{"formula": "Cu2InScO4", "sg": "P-3m1, No. 164", "case": "constrained to the Cu2InAlO4 lattice", "xc": "PBE", "remark": "without LO-TO splitting", "highest-frequency Γ mode without LO–TO splitting [cm⁻¹]": 766}
{"formula": "HfSnGe2O8", "sg": "Cmm2", "case": "+0.75% biaxial strain in the (001) plane", "xc": "PBEsol", "remark": "without LO-TO splitting", "highest-frequency Γ mode without LO–TO splitting [cm⁻¹]": 789}